Simulation summary

Calculations on an O atom (neighbours Ga at 1.92 Å (which has 4 O), In at 2.19 Å (3 O), In at 2.34 Å (5 O), In at 2.40 Å (6 O); 2.75 Å from the defect) at an O vacancy holding one H (charge 0; as H on metal; the missing O was bonded to 2 In and 2 Zn; nearest metals Zn at 1.9 Å, In at 2.0 Å, In at 2.5 Å, Zn at 2.8 Å and In at 3.5 Å) in amorphous InGaZnO4 (cooled at 270 K/ps) with DFT (r2SCAN) (remark: not checked against measurements; a learned potential made the glass; this form is never the stable one in HSE06) yield a ¹⁷O isotropic hfcc of -30.1 MHz, a smallest-magnitude principal component of the oxygen-17 hyperfine interaction of -19.6 MHz, a ¹⁷O hyperfine principal value (intermediate in magnitude) of -19.9 MHz and a principal ¹⁷O HFCC (largest in magnitude) of -50.8 MHz.